First-principles data

Mg2Cr3GaS8 (R-3m), neutral Mg-on-Cr antisite, 28-atom cell by r2SCAN (remark: not the ground state) → calculated max. energy gap near E_F 1.209 eV, calculated occupied-unoccupied gap 0.000 eV
Mg2CuAlSe4 (I-42m), Bi substituting for Mg, 1 in 8 by MS1 → calculated max. energy gap near E_F 1.446 eV, calculated occupied-unoccupied gap 0.000 eV
hexagonal BaNbO3 (P6_3/mmc), Nb-site Sb, 1 in every 8 substituted by TM → calculated max. energy gap near E_F 1.003 eV, calculated occupied-unoccupied gap 0.112 eV
trigonal Ba2SnTe3 (P-3m1) by HISS → calculated max. energy gap near E_F 2.082 eV, calculated occupied-unoccupied gap 2.082 eV
zincblende Si0.5Ge0.5, Si-site Rh, 1 in every 16 substituted by r2SCAN → calculated max. energy gap near E_F 0.401 eV, calculated occupied-unoccupied gap 0.000 eV; vs experiment: Si0.5Ge0.5 (alloy, amorphous): optical gap 1.45 eV (film, hydrogenated a-Si,Ge:H, about 50 at.% Ge, glow discharge, Tauc plot)
triclinic ordered CdS0.5Se0.5 (P-1) by r2SCAN → calculated max. energy gap near E_F 0.307 eV, calculated occupied-unoccupied gap 0.307 eV
triclinic AlSeO4F (P-1), neutral F self-interstitial, supercell size: 28 atoms by r2SCAN+D3(BJ)-ATM (remark: doubtful) → calculated max. energy gap near E_F 2.672 eV
orthorhombic Si4CGe3 (Pmm2), neutral Ge vacancy defect (site 1 of 2), supercell size: 32 atoms by HISS → calculated max. energy gap near E_F 0.554 eV, calculated occupied-unoccupied gap 0.554 eV